formula, system, functional, σn at ε = 18% [GPa]
substitutional germanium impurity at the Σ5 (210)[001] symmetric tilt grain boundary in face-centered cubic copper, "one Ge per 0.14 nm² of grain boundary, 0 K tensile test along the boundary normal without Poisson contraction, 30-site bicrystal, smallest width 3.6 Å, boundary separation 12 Å, strain referenced to the pristine bicrystal length, tensile positive", RPBE, 7.7